Computed values

Compound & Case & Method & Remark & Result \\
\hline
amorphous indium zinc oxide with an atomic In:Zn ratio of 1:3 & O atom (bonded to 4 Zn; 3.19 Å from the defect) at an O vacancy (charge 0; the missing O was bonded to 1 In and 3 Zn; nearest metals In at 1.7 Å, Zn at 1.8 Å, Zn at 2.1 Å, Zn at 2.5 Å and In at 3.3 Å) & r2SCAN & not checked against measurements; a learned potential made the glass; it may ionize in a larger cell; with the core hole its sign may differ & initial-state O 1s core-level binding energy shift relative to the O average in the defect-free film 0.08 eV; O 1s binding energy shift without final-state effects, relative to the same atom in the absence of the defect 0.00 eV \\
isolated slab with 8 metal-atom layers built from bulk ferroelectric Pca21 ZrO₂ in the (011) orientation & biaxially strained by -1.5%, bare surfaces, polar axis [001] & LDA on r2SCAN+rVV10 geometries & not checked against measurements; it may have no barrier to the lower form; only metastable & vacuum level of the positively polarized surface relative to the negatively polarized surface -1.61 eV \\
clean Ta(110) single-crystal surface & ordered monolayer of the phosphonic acid C12H24F3O3P (R-PO(OH)2 → RPO3H* + ½ H2, R = 12,12,12-trifluorododecyl) & optB88-vdW on rev-vdW-DF2 geometries & this kind of calculation missed its lab check & coverage Γ of lowest E per molecule (tested at 3.26, 3.72 and 4.35) 3.26 molecules/nm² \\
sapphire (Al₂O₃) & Zn_Al-Hᵢ pair, charge-state-specific ground-state geometry & HSE06 & the supercell may bias an open shell's anisotropy; not checked against measurements & ε(+1/0) − E_VBM at ΔV/V = -1.5% (hydrostatic) 0.525 eV; ε(+1/0) − E_VBM at ΔV/V = +1.5% (hydrostatic) 0.590 eV; Fermi level above EV at which the stable charge state changes between +1 and 0, with -2% biaxial strain in the (001) plane 0.434 eV; Fermi level above EV at which the stable charge state changes between +1 and 0, with +2% biaxial strain in the (001) plane 0.497 eV; (+1/0) charge transition level above the VBM at -1% strain under uniaxial stress along [100], most favorable defect orientation 0.532 eV; (+1/0) charge transition level above the VBM at +1% strain under uniaxial stress along [100], most favorable defect orientation 0.545 eV \\